compound, case, theory, result
reaction Rh(cod)(Cp)* + O* → Rh(cyclo[CH2CH2CHCHCH2CHCHCH])(Cp)* + OH* on Rh(111) precovered with 5.1 O per nm², "1.57 nm² cell, cod: 1,5-cyclooctadiene", rev-vdW-DF2, C-H distance in the transition state (breaking bond) 1.56 Å; H-O distance in the transition state (forming bond) 1.09 Å; magnitude of the transition state's imaginary frequency (rigid slab) 514 cm-1; net Bader charge on the adsorbate in the transition state -0.04 e; zero-point correction to the forward barrier -0.16 eV
reaction Ru(C2H5)Cp(CO)2* → Ru(C2H4)Cp(CO)2* + H* on Ru(0001) precovered with 5.0 O per nm², supercell area of 1.59 nm², rev-vdW-DF2, C-H distance in the transition state (breaking bond) 1.60 Å; magnitude of the transition state's imaginary frequency (rigid slab) 956 cm-1; net Bader charge on the adsorbate in the transition state -0.68 e; zero-point correction to the forward barrier -0.15 eV